When N substituting for O (next to 2 Sc and 1 W) in Sc2WBiO8 (Cmmm) (1 in 16) is calculated with DFT (PBEsol), the substitutional energy is 4.96 eV.

When Sb substituting for Pb in Hf5CuPb3 (P63/mcm) (1 in 12) is calculated with r2SCAN meta-GGA, the substitutional energy is -1.14 eV.